First-principles data

compound; space group; system; theory; remark; result
ordered Hf0.5Zr0.5O2; Pc; N(O)–La(Zr) pair, chemically ordered alloy, most stable configuration at every charge state; HSE06; "its two charges lie on unlike sites or axes; not checked against measurements"; "transition level above valence band (+2/+1) 1.85 eV; pressure coefficient of the transition level's height above the valence band (+2/+1) -3 meV/GPa; pressure coefficient of the transition level's depth below the conduction band (+2/+1) 13 meV/GPa"
α-Al2O3; R-3c; Pb on Al's site, net spin 1 μB at charge 0 and 0 μB at charge -1; r2SCAN; this method missed its lab check; "transition level above valence band (0/-1) 3.55 eV; transition level below conduction band (0/-1) 3.60 eV"
Ga3AlP4; P-43m; Si on P's site, an ordered alloy; r2SCAN with HSE06 band edges; "not converged with the cell's size; this method missed its lab check"; "transition level above valence band (0/-1) 0.32 eV; transition level below conduction band (0/-1) 1.97 eV"
tetragonal rutile stannic oxide; -; Pt(Sn) defect; DD-RSH-CAM; "spin-orbit coupling matters here, and is left out; less sure for a partly filled d or f shell; a charge may not be stable; the host's gap may be too wide"; "transition level above valence band (+1/0) 1.43 eV; transition level below conduction band (+1/0) 2.72 eV"
ordered InAs0.25P0.75; P-43m; Ni(i) defect, alloy with an ordered atomic arrangement; r2SCAN+rVV10 with HSE06 band edges; "a lower state may be missing; less sure for a partly filled d or f shell"; "transition level above valence band (+1/0) 0.55 eV; transition level below conduction band (+1/0) 0.59 eV"
single-atom Al adsorbate on free-standing puckered GeSe monolayer; -; -; HSE06; "the same atoms are lower as another defect; such values missed their lab check"; "transition level above valence band (+1/0) 1.09 eV; transition level below conduction band (+1/0) 0.81 eV; transition level relative to the vacuum level (+1/0) -4.02 eV; transition level above valence band (0/-1) 1.19 eV; transition level below conduction band (0/-1) 0.71 eV; transition level relative to the vacuum level (0/-1) -3.92 eV"
zeta-niobium(V) oxide; -; Sr(Nb) defect; r2SCAN with HSE06 band edges; "the host's gap is unsure; the carriers probably lie mostly on the host's atoms"; "transition level above valence band (+3/+1) 1.11 eV; transition level below conduction band (+3/+1) 2.95 eV; transition level above valence band (-1/-3) 1.90 eV; transition level below conduction band (-1/-3) 2.16 eV"
rhombohedral yttrium oxyfluoride; R-3m; Se(O) defect; G0W0 from r2SCAN + r2SCAN relaxation energies; "an unsure finite-size correction; the host's gap may be too narrow; not converged with the cell's size; not checked against measurements"; transition level above valence band (+6/+4) 1.73 eV
wurtzite beryllia; -; Er(Be) defect; G0W0 from r2SCAN + r2SCAN relaxation energies; "the host's gap may be too narrow; the carriers may be the host's own; not converged with the cell's size; not checked against measurements; 4f levels left out"; transition level above valence band (+1/0) 8.81 eV
magnesia; Fm-3m; Pt(Mg) defect, spin-polarized, total moment 1 μB at charge state +1 and 2 μB at charge state 0; DD-r2SCAN; -; "transition level above valence band (+1/0) 4.14 eV; transition level below conduction band (+1/0) 4.48 eV"
cubic diamond (carbon); -; Li(C) defect, spin-polarized, total moment 1 μB at charge state -2 and 0 μB at charge state -3; HISS; "an unsure charge correction; this method missed its lab check"; "transition level above valence band (-2/-3) 4.70 eV; transition level below conduction band (-2/-3) 1.32 eV"
orthorhombic antimony triselenide; Pnma; Pd(i) defect; HSE06; "a lower state may be missing; less sure for a partly filled d or f shell; a charge may not be stable; this method missed its lab check"; "transition level above valence band (+4/+2) 0.18 eV; transition level below conduction band (+4/+2) 1.26 eV"
cristobalite-like germanium diselenide; I-42d; La(Ge) defect; DD-RSH-CAM; "less sure for a partly filled d or f shell; this method missed its lab check"; "transition level above valence band (+1/-1) 1.18 eV; transition level below conduction band (+1/-1) 1.67 eV"
monoclinic hafnia; P2_1/c; Cu(i)–La(Hf) pair, spin-polarized, total moment 1 μB at charge state -1 and 0 μB at charge state -2; HISS; "one charge is never the lowest (negative U); this method missed its lab check"; "transition level above valence band (-1/-2) 5.57 eV; transition level below conduction band (-1/-2) 1.01 eV"
zinc-blende ZnS; F-43m; Co on Zn's site, net spin 3 μB at charge 0 and 2 μB at charge -1; DD-r2SCAN; -; "transition level above valence band (0/-1) 3.29 eV; transition level below conduction band (0/-1) 0.65 eV"
diamond cubic silicon; -; Mn(i)–Ga(Si) pair, spin-polarized, total moment 5 μB at charge state +1 and 4 μB at charge state 0; HSE06; -; "transition level above valence band (+1/0) 0.88 eV; transition level below conduction band (+1/0) 0.26 eV"
wurtzite aluminum nitride; -; Ti(Al)–Mg(Al) pair, most stable geometry for each charge state; DD-r2SCAN; "its two charges lie on unlike sites or axes; not checked against measurements"; "transition level above valence band (0/-1) 4.52 eV; pressure coefficient of the transition level's height above the valence band (0/-1) 16 meV/GPa; pressure coefficient of the transition level's depth below the conduction band (0/-1) 28 meV/GPa"
cubic gallium(III) phosphide; -; Ir(Ga) defect; DD-RSH-CAM; "spin-orbit coupling matters here, and is left out; less sure for a partly filled d or f shell"; "transition level above valence band (+1/0) 0.60 eV; transition level below conduction band (+1/0) 1.71 eV; transition level above valence band (0/-1) 1.42 eV; transition level below conduction band (0/-1) 0.89 eV; transition level above valence band (-1/-2) 1.82 eV; transition level below conduction band (-1/-2) 0.49 eV"
4H-SiC; P63mc; C on Si's site next to S on C's site, in its lowest form at each charge; DD-r2SCAN; not checked against measurements; "transition level above valence band (+1/0) 2.52 eV; pressure coefficient of the transition level's height above the valence band (+1/0) -1 meV/GPa; pressure coefficient of the transition level's depth below the conduction band (+1/0) 4 meV/GPa"
cubic scandia; Ia-3; Zr(Sc)–Al(Sc) pair, most stable geometry for each charge state; DD-r2SCAN; "its two charges lie on unlike sites or axes; not checked against measurements"; "transition level above valence band (+1/0) 5.66 eV; pressure coefficient of the transition level's height above the valence band (+1/0) 9 meV/GPa; pressure coefficient of the transition level's depth below the conduction band (+1/0) -1 meV/GPa"
monoclinic ZrO2; P21/c; Ti on Zr's site next to interstitial F, in its lowest form at each charge; r2SCAN; not checked against measurements; "transition level above valence band (-1/-2) 3.47 eV; pressure coefficient of the transition level's height above the valence band (-1/-2) 22 meV/GPa; pressure coefficient of the transition level's depth below the conduction band (-1/-2) -22 meV/GPa"
diamond-cubic Ge; Fd-3m; C on Ge's site next to a vacancy of Ge, in its lowest form at each charge; r2SCAN; the spin is unsure; "transition level above valence band (0/-1) 0.04 eV; pressure coefficient of the transition level's height above the valence band (0/-1) 0 meV/GPa; pressure coefficient of the transition level's depth below the conduction band (0/-1) 47 meV/GPa"
interstitial Mo in a-SiN:H with 20 at.% H; -; ensemble mean over amorphous models, lowest-energy site in each; PBEsol on r2SCAN geometries; "not checked against measurements; the glass is a bond-switching model; this method may prefer other sites; the guest binds to a flaw of the glass in some cells"; transition level above valence band (+3/+2) 0.07 eV
Fe substituting for Zr in free-standing monolayer 1T-ZrSe2; -; -; rev-vdW-DF2; "a shallow level, mostly set by the cell's size; depends on the cell's size; such values missed their lab check"; "transition level above valence band (0/-1) 0.15 eV; transition level below conduction band (0/-1) 0.30 eV; transition level relative to the vacuum level (0/-1) -5.61 eV"